First-principles data

With HSE06 + SOC, we obtain for ThCr2B6 in Immm an intrinsic Seebeck coefficient at 300 K of 4 μV/K, an intrinsic Seebeck coefficient at 600 K of 10 μV/K and an intrinsic Seebeck coefficient at 900 K of 13 μV/K.
With r²SCAN + SOC, we obtain for orthorhombic Sr4Bi2S in Cmce, no. 64 (remark: The undoped crystal's own electrons and holes change the coefficient by 10 μV/K or more up to 10¹⁸ per cm³ at 900 K, and the second set's often at heavier doping and lower temperature too. Those values hang on the gap, and on giving electrons and holes the same relaxation time. r2SCAN usually makes a gap too narrow. HSE06 gives these bands a gap of 0.62 eV) an intrinsic Seebeck coefficient at 300 K of -564 μV/K.
With HSE06 + SOC, we obtain for Al2Se5 in C2/m an intrinsic Seebeck coefficient at 900 K of -437 μV/K.
Calculations on monoclinic CaP2 in P2_1/c, no. 14 with HSE06 + SOC yield an intrinsic Seebeck coefficient at 900 K of 14 μV/K.
With HSE06 + SOC, we obtain for monoclinic BaAuSe3 in P2_1/m, no. 11 a Seebeck coefficient along the maximum-conductivity direction at zero doping and T = 300 K of 0 μV/K.
With r²SCAN + SOC, we obtain for orthorhombic La4O4Se3 in Amm2, no. 38 a Seebeck coefficient along b at zero doping and T = 900 K of 168 μV/K.
With HSE06 + SOC, we obtain for beta-ZrI2 an intrinsic Seebeck coefficient at 300 K of -23 μV/K and an intrinsic Seebeck coefficient at 600 K of -58 μV/K.
With r²SCAN + SOC, we obtain for YCu2ScO2Se2 in P4mm (remark: The undoped crystal's own electrons and holes change the coefficient by 10 μV/K or more up to 10¹⁸ per cm³ at 900 K, and the second set's often at heavier doping and lower temperature too. Those values hang on the gap, and on giving electrons and holes the same relaxation time. r2SCAN usually makes a gap too narrow. HSE06 gives these bands a gap of 2.10 eV) an intrinsic Seebeck coefficient at 600 K of 110 μV/K.
Calculations on TlBS3 in P21/c with r²SCAN + SOC yield a Seebeck coefficient along the maximum-conductivity direction at zero doping and T = 900 K of -176 μV/K and a thermopower S at 900 K (undoped, direction of third-highest electrical conductivity) of -16 μV/K.
Calculations on tetragonal BaInGeF in P4/nmm, no. 129 with HSE06 + SOC yield a thermoelectric power of the undoped crystal parallel to the a axis at 300 K of -3 μV/K.
Calculations on Ag2SiS3 in P21/c with r²SCAN + SOC yield a Seebeck coefficient along the maximum-conductivity direction at zero doping and T = 900 K of -907 μV/K, an intrinsic thermopower along the second most conductive direction at 900 K of -907 μV/K and a thermopower S at 900 K (undoped, direction of third-highest electrical conductivity) of -886 μV/K.
Calculations on trigonal Mg2Ga2Se5 in P-3m1, no. 164 with HSE06 + SOC yield an intrinsic Seebeck coefficient at 600 K of -834 μV/K.